Simulation summary

Na4SrBi2 in Fd-3m by G0W0 from r2SCAN (with r2SCAN's spin-orbit coupling added) -> calculated least direct gap by G0W0 with spin-orbit coupling 0.79 eV, calculated excess of the least direct gap over the band gap by G0W0 with spin-orbit coupling 0.00 eV
(112)-oriented tetragonal Cu3Au2 surface in I4/mmm by r2SCAN+rVV10 -> surface energy 1.66 J/m²; vs experimental value: Cu0.6Au0.4 (alloy): mean surface energy 0.93 J/m² (1123 K)
hexagonal Ti4P3S in P63/mmc by DFT (r2SCAN) -> formation energy -1.36 eV per atom
Ba3SrSi8 in P-4m2 by DFT (r2SCAN) -> volume 25.0 Å³ per atom
rhombohedral FeRhO3 in R3c by r2SCAN+U -> bulk modulus 233 GPa
monoclinic Rb3Ag in P21/m, spin-orbit: if heavy by r2SCAN with the coupling to phonons -> Sommerfeld coefficient γ in r2SCAN, with any correction for spin-orbit coupling 5.57 mJ/(mol K²)
trigonal ScTiSbO6 in P312 by DFT (r2SCAN) -> magnetic moment 0.00 μB per atom
monoclinic GeIrS in P21/c, temperature: 300, grain: 20 by Boltzmann equation in PET-MAD, on a structure that the potential relaxed and DFT didn't -> mean lattice thermal conductivity at 300 K by the Boltzmann equation in a learned potential 19.71 W/(m K), lattice thermal conductivity in its best direction at 300 K by the Boltzmann equation in a learned potential 21.37 W/(m K), lattice thermal conductivity in its worst direction at 300 K by the Boltzmann equation in a learned potential 17.52 W/(m K), ratio of the best direction's lattice thermal conductivity to the worst's at 300 K by the Boltzmann equation in a learned potential 1.22, mean lattice thermal conductivity with one isotope of each element at 300 K by the Boltzmann equation in a learned potential 20.10 W/(m K), mean width of the phonons, as a share of their frequency, at 300 K by the Boltzmann equation in a learned potential 0.65 %
rhombohedral ThSn6Ru4Te6 in R-3 by DFT-PBEsol -> volume 24.4 Å³ per atom
tetragonal ReAlSi in P4/nmm, start: r²SCAN by G0W0 from r2SCAN -> least direct gap by G0W0 from r2SCAN 1.46 eV, excess of the least direct gap over the band gap by G0W0 from r2SCAN 0.72 eV
Be3TeS2 in Cmc21 by r2SCAN+rVV10 -> volume 16.8 Å³ per atom
cubic Ti2Rh6B in Fm-3m by DFT (r2SCAN) -> bulk modulus 251 GPa
Nb4MoSi2P in I4/mcm by DFT (r2SCAN) -> magnetic moment 0.00 μB per atom
Na6ZnO4 in P63mc by DFT (r2SCAN) -> bulk modulus 62 GPa
Ag3Cd3Ga11Te20 in R3 by r2SCAN+rVV10 -> lattice thermal conductivity in its best direction at 300 K by the Boltzmann equation in r2SCAN 0.62 W/(m K)
monoclinic Tl5V3O12 in C2/c by r2SCAN+U -> density 7.13 g/cm³, energy above competing phases -7 meV/atom